gas-phase dissociative ionization e⁻ + BCl2(NHtBu) → BCl2 + NHtBu⁺ (rearranged) + 2 e⁻ by B2GP-PLYP-D3(BJ)//ωB97X-D3(BJ) (remark: not checked against measurements) → 0 K thermochemical limit for the reaction 10.46 eV
gas-phase ion-pair formation e⁻ + SiH2(SMe2) → SiH(SMe2)⁺ + H⁻ + e⁻ by B2GP-PLYP-D3(BJ)//ωB97X-D3(BJ) (remark: not checked against measurements) → 0 K thermochemical limit for the reaction 8.88 eV
gas-phase dissociative ionization e⁻ + GaEt3 → GaEt2 + C2H5⁺ + 2 e⁻ by B2GP-PLYP-D3(BJ)//ωB97X-D3(BJ) (remark: not checked against measurements) → 0 K thermochemical limit for the reaction 11.05 eV
the gas-phase dissociative ionization e⁻ + BMe2Br → BMeBr⁺ + CH3 + 2 e⁻ by ωB97M-V//ωB97X-D3(BJ) (remark: not checked against measurements) → 0 K thermochemical limit for the reaction 11.04 eV